| crystal | space group | system | functional | remark | result | experimental value |
|---|---|---|---|---|---|---|
| magnesium cadmium zinc oxide MgCd$_{2}$Zn$_{4}$O$_{7}$ | Cm | (001) biaxial strain, ε = -1% | PBE0 | - | calculated E$_{g}$^dir 3.146 eV; E(ε) − E(0) 1.651 meV/atom; average in-plane normal stress (+ tensile, − compressive) -2.504 GPa | - |
| hafnium titanium oxide HfTi$_{2}$O | Cmmm | - | LAK | - | V/N 15 Å³/atom | - |
| bismuth lutetium oxide BiLuO$_{3}$ | R3c | - | r2SCAN | - | lowest ω$_{opt}$(Γ) (< 0 if imaginary) 72.28 1/cm; average κ$_{L}$ at 300 K 3.635 W/m·K; lattice thermal conductivity perpendicular to the c axis at 300 K 3.648 W/m·K; isotopically pure lattice thermal conductivity κ$_{pure}$ at 300 K, averaged over x, y and z 3.635 W/m·K | - |
| gold aluminum sulfide AuAlS$_{2}$ | I$\bar{4}$2d | - | rSCAN | - | V/N 21 Å³/atom | - |
| sodium cadmium gallium oxide NaCd$_{2}$GaO$_{4}$ | I$\bar{4}$2m | - | MACE-MPA-0 (machine-learned potential) | - | lowest ω$_{opt}$(Γ) (< 0 if imaginary) 89.88 1/cm | - |
| lead tin magnesium selenide Pb$_{2}$SnMgSe$_{4}$ | Pm | - | rSCAN | doubtful: it includes the strain energy of another functional's geometry | heat of formation -0.7 eV atom⁻¹ | - |
| YZrPb | P4/nmm | - | r2SCAN | - | density ρ 7.970 g/cc; mean nearest-neighbour distance 3.144 angstrom; a 4.403 angstrom; cell length c 8.326 angstrom; mean Pb-site bond distance (CN = 9) 3.170 angstrom | - |
| diamond (C) | - | shear strain of +3% between the [110] and [001] directions | r2SCAN | - | lowest ω$_{opt}$(Γ) (< 0 if imaginary) 1282 1/cm; average κ$_{L}$ at 300 K 2295 W/m·K; isotopically pure lattice thermal conductivity κ$_{pure}$ at 300 K, averaged over x, y and z 3281 W/m·K | unstrained C (diamond, Fd-3m): thermal conductivity 2000 W/(m K) |